In2GaP2As [#156], fixed In2GaP2Sb cell by r2SCAN meta-GGA → C33 106.2 GPa, C44 31.57 GPa, polycrystalline Poisson's ratio ν (Hill average) 0.211, polycrystalline longitudinal sound velocity 4.610 km/s, polycrystalline transverse sound velocity 2.790 km/s, ΘD (elastic) 307.0 K
Ta3Mg [#223] by DFT (PBE) → formation energy per atom 0.3 eV per atom